Calculated properties

Formula, Space group, Case, Method, Remark, Electron effective mass [m0], lab value
beta-As2Te3, -, "nanosheet, 3 layers thick", PBEsol+D3, -, 0.05, -
triclinic Ag4AlGa3Te12Zn4, "P1, No. 1", -, HSE, -, 0.12, -
monoclinic Br4CrLi, "P2/m, No. 10", "nanosheet, 3 layers thick", HISS, -, 0.94, -
orthorhombic perovskite CaO3Zr, -, -, r²SCAN, -, 0.85, -
triclinic InSe3, "P1, No. 1", -, HISS, -, 0.30, -
tetragonal Au2Br8Cl4Cu2KRb3, "P-4m2, No. 115", -, GGA-PBEsol, -, 0.19, -
monoclinic Ba4Br4Ge, "C2/m, No. 12", -, r²SCAN, -, 0.56, -
rhombohedral BrClCsKO8, "R3m, No. 160", -, LAK, -, 0.92, -
trigonal F6GaLiTl2, "P-3m1, No. 164", -, r2SCAN+SOC, -, 0.67, -
BeCdZnTe3, P3m1, -, WC, -, 0.10, -
monoclinic MgPb4Se5, "C2/m, No. 12", -, GGA-PBEsol, -, 0.19, -
CsFeI2Br, C2/m, -, HISS, doubtful: it relaxed to a cell whose proportions differ from the given one's by over 8%, 1.70, -
AlGaS2F2, Pm, -, HSE06+D3, -, 0.32, -
SrLaAgSe3, P21/m, -, WC, -, 0.49, -
monoclinic BiInS2Te, "Pm, No. 6", -, r2SCAN+D3(BJ), doubtful, 0.30, -
monoclinic Ba2Bi2O2Te3, "C2/m, No. 12", -, r²SCAN, doubtful, 0.28, -
PdTeO3, P21/m, "sheet, 1 layer", rVV10, -, 1.33, -
monoclinic CaClO, "C2/m, No. 12", "nanosheet, 3 layers thick", r2SCAN+D3(BJ), doubtful, 0.86, -
monoclinic GeLi4S6Si, "Cm, No. 8", -, GGA-PBEsol, -, 0.47, -
triclinic CoCu4S7SiSn, "P1, No. 1", -, r2SCAN+rVV10, not the ground state, 1.66, -
SrCaI4, P2/m, -, HISS+SOC, doubtful, 0.61, -
Ba4SiGeTe8, Pm, -, rVV10, doubtful, 0.33, -
AuCoS2, R-3m, -, r²SCAN, -, 0.51, -
monoclinic BiS6Sc3, "P2_1/m, No. 11", -, TM, -, 1.17, -
orthorhombic Cd5S2Te3, "Imm2, No. 44", -, GGA-PBEsol, doubtful: the gap is so narrow that the bands may be inverted, 0.06, -
trigonal HfPtS6Sn, "P312, No. 149", -, HSE, -, 0.90, -
monoclinic Mo2SeTe3, "Cm, No. 8", -, HISS, -, 0.53, -
rhombohedral BeS3TeZn3, "R3m, No. 160", -, HSE, -, 0.27, -
PdP2S6, C2, "sheet, 1 layer", r2SCAN+D3(BJ), -, 0.87, -
Be2SnGeP4, I-4, -, GGA-PBEsol, -, 0.33, -
hexagonal At2Pb, "P6_3mc, No. 186", "nanosheet, 1-layer", GGA-PBEsol, -, 0.19, -
CdTe, -, -, GLLB-SC, -, 0.08, "electron mass 0.1 m_e (zincblende, 300 K)"